Simulation summary

formula & space group & system & functional & calculated minimum vertical band gap [eV] \\
\hline
CsRbF2 & P4/mmm & - & HSE06@PBE & 7.145 \\
Sc$_4$AlInN$_6$ & C2/m, No. 12 & -1% [010] uniaxial strain & DFT-PBEsol & 1.641 \\